Formula, Symmetry, System, Method, Atomic volume [Å³ per atom]
Al₂CoO₈S, #65, +0.8% equibiaxial strain in (001), PET-OMat-S (machine-learned potential), 9